## ordered Zr0.5Ti0.5O2 (space group Cm, no. 8), [010] axis strained by +1.6%, remaining dimensions unchanged
LDA results
remark: doubtful
directionally averaged hole effective mass (harmonic mean): 5.774 m₀

## SrCaTi2O6 (space group I-42m), -3.6% biaxial strain in the (001) plane, other dimensions held
r2SCAN+D3(BJ)-ATM results
directionally averaged hole effective mass (harmonic mean): 0.931 m₀
strain energy per atom: 42.47 meV per atom
average of the two in-plane principal stresses (tension taken as positive): -17.89 GPa

## ScGa2N3 (space group Imm2, no. 44)
r2SCAN results
remark: doubtful
directionally averaged hole effective mass (harmonic mean): 1.984 m₀

## Tl3ClBr2 (space group P-6m2, no. 187)
rSCAN results
directionally averaged hole effective mass (harmonic mean): 0.441 m₀

## Pb6SiO8 (space group P63mc, no. 186)
PBEsol results
remark: doubtful
directionally averaged hole effective mass (harmonic mean): 2.559 m₀

## cubic PbHfO3 (space group Pm-3m)
r2SCAN+rVV10 results
directionally averaged hole effective mass (harmonic mean): 0.499 m₀

## ordered Sn0.2Si0.8C (space group P3m1, no. 156), under uniaxial strain of +3% in the [1-100] direction
PBEsol results
directionally averaged hole effective mass (harmonic mean): 0.590 m₀
strain energy per atom: 11.77 meV per atom
axial stress under uniaxial loading (tensile positive): 11.11 GPa

## In2YAlN4 (space group I-4, no. 82)
LAK results
remark: doubtful
directionally averaged hole effective mass (harmonic mean): 2.139 m₀

## ordered GeS0.5Te0.5 (space group Cm, no. 8)
rev-vdW-DF2 results
remark: doubtful
directionally averaged hole effective mass (harmonic mean): 0.221 m₀

## ordered Sc0.4In0.4Ga0.2N (space group R3m, no. 160), +1.5% equibiaxial strain in (0001), other strain components zero
LDA results
directionally averaged hole effective mass (harmonic mean): 0.685 m₀
strain energy per atom: 7.542 meV per atom
average of the two in-plane principal stresses (tension taken as positive): 7.442 GPa

## ordered CuIn0.75Al0.25O2 (space group P2/m, no. 10), at 2 gigapascals
PBEsol results
remark: doubtful
directionally averaged hole effective mass (harmonic mean): 3.059 m₀

## ordered In0.6Al0.2Ga0.2P (space group Cm, no. 8)
PBEsol results
directionally averaged hole effective mass (harmonic mean): 0.193 m₀

## Y3CF5 (space group P-62m)
PBEsol results
remark: doubtful
directionally averaged hole effective mass (harmonic mean): 0.571 m₀

## YSc2N3 (space group P-3m1, no. 164)
rSCAN results
directionally averaged hole effective mass (harmonic mean): 0.360 m₀

## CaMg2Sb2 (space group P-3m1, no. 164)
PBE+D3 results
directionally averaged hole effective mass (harmonic mean): 0.191 m₀

## Ba3HfZr2O9 (space group Cmm2, no. 35), in the Ba3HfTi2O9 lattice
PBEsol results
remark: doubtful
directionally averaged hole effective mass (harmonic mean): 1.156 m₀